crystal, symmetry, case, theory, remark, result
aqueous-phase Si–O cleavage of the borosilicate glass model SiF3–OB(OH)2 by the HF/H3O⁺ combination, -, "associative mechanism, 3 additional explicit waters, preformed etchant complex at 1 mol/L", LC-ωPBE-D3(BJ)/SMD//B3LYP-D4, this method missed its lab check, "Gibbs free energy of association of the separated reactants into the reactant complex at 25 °C 32.4 kJ mol⁻¹; G_rel of the Si–F bond-forming, H-transfer transition state TS1 (25 °C, zero at separated reactants) 52.7 kJ mol⁻¹; Gibbs free energy at 25 °C of adduct intermediate Int1 referenced to the infinitely separated reactants 15.4 kJ mol⁻¹; Gibbs free energy change from the separated reactants to the second intermediate, an adduct, at 25 °C 17.9 kJ mol⁻¹; G_rel of the 3rd TS (Si-O bond-breaking step, T = 25 °C, zero at isolated reactants) 25.2 kJ mol⁻¹; ΔG of the product complex vs. separated reactants (25 °C) 17.7 kJ mol⁻¹"
reaction Ru(acac)(CO)2* → Ru(acac)(CO)* + CO* on Ru(10-15), -, acac: acetylacetonate, r2SCAN+rVV10//rev-vdW-DF2, "the same calculation in rev-vdW-DF2 missed its lab check; the barrier may be too low, as DFT didn't follow the whole path", "ETS − EIS, with the adsorbed reactant as initial state 0.21 eV"
"w-AlN:(Zn,O) with Zn substituting 2.08% of cations and O substituting 2.08% of anions", -, "no applied stress, one quasirandom Al47ZnN47O supercell, single-domain homogeneous reversal by way of the h-BN-type structure", DFT-LDA, not checked against measurements, "barrier height for polarization switching 194.2 meV per formula unit; ΔE between final and initial polarization states, E_final − E_initial, with dopants kept on their original sites 0.0 meV per formula unit"
alpha-quartz silicon dioxide, P3221, "carbon on the oxygen site (C(O)), total magnetization (μB): 1 for q = +1, 2 for q = 0, metastable minimum for q = +1", HISS, "one charge is never the lowest (negative U); such barriers missed their lab check, and real ones can be far lower", classical barrier for hole capture at charge state 0 (configuration-coordinate diagram) 0.14 eV; Marcus barrier for hole capture in charge state 0 0.09 eV
bare Mo(110) as against amorphous SiO2 with 4.1 × 10¹⁴ OH/cm², -, "initial uptake of MoCl5 after the inhibitor acetone (100 Pa; a layer with a one-molecule gap in each cell wherever it stays), p_precursor = 10 Pa", transition-state theory on r2SCAN+rVV10 (no better than guessing on published processes), "this method missed its lab check on sticking probabilities; first steps on ideal surfaces, not a film's selectivity; one patch of a glass that a learned potential made; the slab has a lower form; this approach missed its lab check on selectivity; uptake on Mo(110) is rough; uptake on SiO2 may be too low", log10 of the uptake rate ratio of Mo(110) to SiO2 at 250 °C 1.0; log10 of the uptake rate ratio of Mo(110) to SiO2 at 400 °C 1.8; log10 of the uptake rate ratio of Mo(110) to SiO2 at 550 °C 2.2
Al–ligand bond scission on Al-terminated Al3Ta(110) (Al(N(CH3)2)(CH3)2* → Al(CH3)2* + N(CH3)2*), -, -, harmonic transition-state theory on rev-vdW-DF2, this method missed its lab check on barriers, "log10(k1/s⁻¹), forward step, T = 200 °C 4.8; log10(k1/s⁻¹), forward step, T = 300 °C 6.3; log10(k1/s⁻¹), forward step, T = 400 °C 7.3; log10 of the backward rate constant in site⁻¹ s⁻¹ at 300 °C and unit coverages 8.2; log10 of the reactive sticking coefficient at 300 °C 0.0"
clean Ir(111) surface, -, "surface Ir atom (bonded to 9 Ir, and to Cl of the adsorbate; 0.1 Å above the adsorbate-free surface's top heavy atom; one of 2 alike) beside intact adsorbed MoOCl4, surface coverage 0.98 nm⁻²", RPBE ΔSCF on r2SCAN+rVV10 geometries, "its lab check passed, but had no case like this; partly dissociated, with a bond stretched by over 18%; at best metastable, as a reacted form is lower", iridium 4f7/2 electron binding energy below the Fermi level after calibration against a single experimental peak 60.62 eV; Ir 4f7/2 binding energy shift relative to the substrate peak -0.19 eV
unsupported 8-cation-layer HfO2 (201) slab cleaved from the antipolar Pbca phase, -, "indices defined for lattice constants 10.0, 5.2, 5.0 Å, nothing adsorbed", r2SCAN+rVV10, not checked against measurements, E_surf (mean of both faces) 1.99 J m⁻²; energy with respect to the bulk monoclinic (P21/c) phase 598.2 meV per cation; energy of the uncleaved crystal above the bulk monoclinic phase (space group P21/c) 24.0 meV per cation; abs. face-to-face vacuum-level offset 0.00 eV
substitutional Pt on one Si site 1.9 Å below the Si-terminated PtSi(011) surface, -, lattice constants ordered b < a < c, rev-vdW-DF2, this method missed its lab check on pure metals, "ΔE_sub (Pt from Pt(s), Si to Si(s)) 1.24 eV; segregation energy relative to the equivalent site 5.1 Å below the surface (negative if this site is favored) 0.08 eV"
zinc-blende indium(III) phosphide, -, "missing phosphorus atom (v(P)), charge +2, spin 1/2, about C3v symmetry, nucleus: In with 4 P at 2.55 to 2.59 Å, 3.98 Å from the atom with the most spin, mean of 6 alike", DD-PBE0 on HSE06 geometries, this charge is never the stable one; the isotropic part lacks core polarization, "Fermi contact hyperfine parameter a of ¹¹⁵In 32.6 MHz; axial component of the ¹¹⁵In hyperfine tensor, (A∥ − a_iso)/2 2.10 MHz"
non-crystalline In-Ga oxide of metal composition In:Ga = 1:1, -, "O atom (neighbours Ga at 1.91 Å (which has 5 O), In at 2.10 Å (4 O), In at 2.22 Å (6 O), In at 2.31 Å (6 O); 3.32 Å from the defect) at an O vacancy (charge +1; the missing O was bonded to 1 In and 2 Ga; nearest metals Ga at 1.7 Å, In at 1.9 Å, Ga at 2.6 Å, Ga at 3.3 Å and In at 3.4 Å)", r2SCAN meta-GGA, a learned potential made the glass; this form is never the stable one in HSE06, s-projected atomic spin population (PAW sphere) 0.003 electrons; p contribution to the atom's net spin in its projector augmented-wave (PAW) sphere 0.053 electrons
aqueous species Ni(C2H8N2)2(H2O)2²⁺, -, "octahedral, triplet, ligand bound by 4 amine N; ligand, in any protonation state: ethylenediamine", B3LYP-D4/C-PCM with 12 explicit outer waters, -, mean Ni–N_amine distance 2.117 Å; average Ni–OH₂ bond length 2.154 Å; no. of H-bonds donated to outer H₂O 4; number of hydrogen bonds accepted from outer-sphere water molecules 2
non-crystalline In-Zn oxide of metal composition In:Zn = 1:1, -, "O atom (bonded to 1 In and 3 Zn; 3.57 Å from the defect) at an O vacancy holding one H (charge +1; as H on metal; the missing O was bonded to 1 In and 3 Zn; nearest metals Zn at 1.9 Å, Zn at 2.0 Å, Zn at 2.2 Å, In at 2.4 Å and Zn at 3.0 Å)", HSE06 on r2SCAN geometries, "such values missed their lab check; a learned potential made the glass; the sign means little, as η is near 1", ¹⁷O QCC (C_Q) -3.07 MHz
"β-Si3N4(0001) (6.0 NH2/nm², 6.0 NH/nm²)", -, "surface Si atom (bonded to 3 N, and to Si of the adsorbate; 1.4 Å below the adsorbate-free surface's top heavy atom) beside reacted SiCl2 (turned into Cl2H2NSi (with NH2 from the slab, on Si)), surface coverage 0.67 nm⁻²", PBEsol ΔSCF on r2SCAN+rVV10 geometries, "its lab check passed, but had no case like this; other products may be lower", silicon 2p3/2 ionisation energy referred to the adsorbate-free surface's vacuum level after calibration against a single measured line 104.48 eV; Si 2p3/2 binding energy shift relative to the substrate peak -0.07 eV
ditungsten nitride, I41/amd, "O randomly substituted for N, concentration 19% on the nitrogen sublattice, 6.2 per 100 sites overall", GGA-PBEsol, -, typical spacing from one oxygen atom to the closest other oxygen atom 3.96 Å; typical nearest-neighbor distance from O to N 2.68 Å; typical nearest-neighbor distance from O to W 2.11 Å; typical spacing from one nitrogen atom to the closest other nitrogen atom 2.81 Å; typical nearest-neighbor distance from N to W 2.09 Å; typical spacing from one tungsten atom to the closest other tungsten atom 2.70 Å
Y-doped polar orthorhombic Hf0.5Zr0.5O2 (Pca2₁) with Y on 6.25% of cation sites and charge-compensating vacancies on 1.56% of O sites, -, "lattice-matched to the polar phase's (111) plane under +1% biaxial strain, own minimum-energy orientation, cation disorder from a single Hf15Zr15Y2O63 SQS", r2SCAN+rVV10, not checked against measurements, shortest axis of the pseudocubic unit cell 5.077 Å; intermediate pseudocubic lattice parameter 5.112 Å; long-axis lattice parameter of the pseudocubic cell 5.279 Å